r2SCAN+rVV10 gives CaGa₂Br₄ (C2/m) a modulus of the gallium nuclear quadrupole coupling e²Qq/h of 8.83 MHz and a highest zero-field quadrupole resonance frequency of the Ga nuclei of 4.52 MHz. r2SCAN+U predicts that SrCuNiF₆ (C2) has a modulus of the copper nuclear quadrupole coupling e²Qq/h of 146 MHz, a highest zero-field quadrupole resonance frequency of the Cu nuclei of 73.2 MHz, a principal component of the electric field gradient at the nickel site of 1.97 ×10²¹ V/m², a quadrupole asymmetry parameter for nickel of 0.05, a modulus of the nickel nuclear quadrupole coupling e²Qq/h of 7.73 MHz and a highest zero-field quadrupole resonance frequency of the Ni nuclei of 3.87 MHz.